First-principles data

Q: What does PBEsol give for In₂Al₃As₄P [I-4m2, #119]?
A: The electron effective mass m* is 0.08 m0.